Calculated properties

At the PBEsol level, monoclinic InGa3Al2P6 (indium gallium aluminum phosphide) [Cm, no. 8] shows a heat of formation of -0.42 eV per atom.

According to WC, hexagonal ordered Si0.5Ge0.5 [P-6m2, no. 187] (remark: doubtful: it includes the strain energy of another functional's geometry) has an energy relative to zinc blende of 7.80 meV per atom.

According to PBEsol, tetragonal Mg3Sc4Ti intermetallic [P4/mmm, no. 123] has a lowest optical-branch frequency at the BZ center (negative for an imaginary mode) of 75.35 cm^-1.

According to HSE06, Pb4ZnSe2Te3 [R3m] (on the lattice of Pb4CdSe2Te3) (remark: without LO-TO splitting) has a highest phonon wavenumber at q = 0 (without LO–TO splitting) of 144 cm^-1.

At the AM05 level, orthorhombic TaRuAl intermetallic [Cmcm, no. 63] shows a calculated energy gap of 0.00 eV.

According to PBEsol+DMFT, BaPdAs2 [Cmcm] has a largest screened d-shell local moment in the paramagnetic phase of 0.018 μ_B, a max. instantaneous d moment of 0.753 μ_B and a m*/m_band of 1.013.

At the PBEsol level, tetragonal NaZn2GaO4 (sodium zinc gallium oxide) [I-42m, no. 121] shows a harmonic mean of the directional hole effective masses of 0.671 m₀, a VRH shear modulus G of 34.65 GPa, a polycrystalline Young's modulus (Hill) of 94.38 GPa, a c11 of 165.6 GPa, a c12 of 101.5 GPa and a c13 of 106.4 GPa.

At the r²SCAN level, orthorhombic Ti2Ir3RhSn2 intermetallic [C222, no. 21] shows an avg. distance from Ir to its 12 NNs of 2.815 Å.

At the GLLB-SC level, Rh2O3(II)-type gallium oxide (+1% biaxial strain in the (010) plane, other dimensions held) shows a calculated minimum direct energy gap of 4.612 eV. Measurements on unstrained Ga2O3 (β, C2/m) find a smallest direct gap of 4.9 eV (ARPES).

According to r²SCAN, monoclinic Y2SnSe4 (yttrium tin selenide) [C2/m, no. 12] has a lowest optical-branch frequency at the BZ center (negative for an imaginary mode) of 36.45 cm^-1, a one-third of the trace of the high-frequency dielectric tensor of 8.180 and a n∞ (orientational average) of 2.860.

According to MS2, SrCa4Bi2O2 [Pmm2] (remark: doubtful: it includes the strain energy of another functional's geometry) has a mixing enthalpy with respect to P4/mmm Sr5Bi2O2 and P4/mmm Ca5Bi2O2 of 9.214 meV per atom.

At the PBEsol level, cubic Li2TiTeO6 [Fm-3m, no. 225] shows a real refractive index (193 nm) of 1.665, a k (193 nm) of 0.646, a n∞ (orientational average) of 2.235 and a birefringence (ne − no) of 0.000.

At the rVV10 level, trigonal palladium dioxide [P-3m1, no. 164] (remark: doubtful: it relaxed to a cell whose proportions differ from the given one's by over 8%) shows a compression modulus of 79 GPa.

According to MACE-MPA-0+D3(BJ) (machine-learned potential), CdHgS2 [I-42d] has a heat of formation of -0.44 eV per atom.

At the BLYP level, rhombohedral MgIn2GeO6 [R-3, no. 148] (remark: doubtful: it includes the strain energy of another functional's geometry) shows a heat of formation of -1.68 eV per atom.

According to rev-vdW-DF2, monoclinic TaTi3CN [Cm, no. 8] (remark: doubtful: it includes the strain energy of another functional's geometry) has a heat of formation of -1.01 eV per atom.